{"compound": "RhNb2S6", "system": "neutral Rh-site vacancy in a sheet, 45-atom supercell", "method": "LDA", "work function [eV]": 6.18}
{"compound": "monoclinic BiIrP", "space_group": "#14", "system": "(001) surface, d_slab = 8.8 Å", "method": "LDA", "work function [eV]": 4.75}
{"compound": "tetragonal AlCuNb", "space_group": "#107", "system": "(110) surface, d_slab = 8.1 Å", "method": "r2SCAN+SOC", "work function [eV]": 4.32}
{"compound": "tetragonal SnScBa", "space_group": "#129", "system": "(100) surface, d_slab = 12.4 Å", "method": "HSE06", "work function [eV]": 2.95}
{"compound": "tetragonal FeMnYGe2", "space_group": "#119", "system": "(100) surface, d_slab = 5.8 Å", "method": "r2SCAN", "work function [eV]": 3.95}
{"compound": "MgTbNi", "space_group": "Cmcm", "system": "(001) surface, 3.9 Å film", "method": "PBEsol", "work function [eV]": 3.28}
{"compound": "L12 ZnCu3", "system": "(111) surface, d_slab = 4.2 Å", "method": "HSE06", "remark": "doubtful", "work function [eV]": 4.33}
{"compound": "CrRh3", "space_group": "I4/mmm", "system": "(100) surface, 5.6 Å film", "method": "PBEsol", "work function [eV]": 4.85}
{"compound": "layered RhLiO2", "space_group": "#166", "system": "(11-20) surface, d_slab = 9.1 Å", "method": "PBEsol", "work function [eV]": 4.36}
{"compound": "hexagonal GaZnBa", "space_group": "#194", "system": "(11-20) surface, d_slab = 4.4 Å", "method": "r2SCAN+SOC", "work function [eV]": 2.78}
{"compound": "BaCa2Au2", "space_group": "Cmc21", "system": "(110) surface, 8.3 Å film", "method": "r2SCAN+SOC", "work function [eV]": 2.54}
{"compound": "Ba3Sr", "system": "(001) film, about 14 Å thick ({110} on the underlying cubic axes), with Hg for the outermost Ba", "method": "r2SCAN", "work function [eV]": 2.65}
{"compound": "tetragonal GaRu5Ti4", "space_group": "#123", "system": "(110) surface, d_slab = 4.3 Å", "method": "HSE06", "work function [eV]": 4.51}
{"compound": "rhombohedral Zn3AuMg4", "space_group": "#166", "system": "(10-10) surface, d_slab = 6.6 Å", "method": "BEEF-vdW", "work function [eV]": 4.10}
{"compound": "rhombohedral GaTi2N", "space_group": "#160", "system": "(11-20) surface, d_slab = 4.4 Å", "method": "PBEsol", "work function [eV]": 3.61}
{"compound": "FeHf4", "system": "(100) slab, thickness: approx. 12 Å", "method": "HSE06", "remark": "doubtful", "work function [eV]": 3.59}
{"compound": "Mg2InN", "space_group": "R-3m", "system": "(11-20) surface, 9.6 Å film", "method": "PBEsol", "work function [eV]": 3.82}
{"compound": "ScFe4P2", "space_group": "P42/mnm", "system": "(100) surface, 10.2 Å film", "method": "r2SCAN", "remark": "doubtful", "work function [eV]": 4.67}
{"compound": "MoV3", "system": "(100) slab, ~9 Å thick ({100} of the parent cubic lattice), outermost V replaced by Ta", "method": "PBEsol", "work function [eV]": 4.34}
{"compound": "tetragonal Cu2DySi2", "space_group": "#139", "system": "(100) surface, d_slab = 3.9 Å", "method": "PBEsol+SOC", "work function [eV]": 4.12}
{"compound": "tetragonal PtTi2Si2", "space_group": "#127", "system": "(100) surface, d_slab = 9.3 Å", "method": "PBEsol", "work function [eV]": 3.98}
{"compound": "Pd3Te2", "system": "(010) slab, thickness: approx. 11 Å", "method": "HSE03", "work function [eV]": 4.72}
{"compound": "orthorhombic AgCaGe2", "space_group": "#62", "system": "(010) surface, d_slab = 10.8 Å", "method": "PBEsol", "work function [eV]": 3.85}
{"compound": "TaV2Ge6", "space_group": "C222", "system": "(001) surface, 19.8 Å film", "method": "PBEsol", "work function [eV]": 4.47}